compound; system; method; length of the new N-H bond in the product [Å]
SiO2(101) surface in the α-cristobalite phase with a silanol number of 4.9 OH/nm² (single silanols); etch step (*NH)SiF2(CH3) + H2O(g) → *NH2 + SiF2(CH3)(OH)(g) (H2O breaking the last Si-N back bond), supercell cross-section 1.63 nm²; r²SCAN+rVV10; 1.01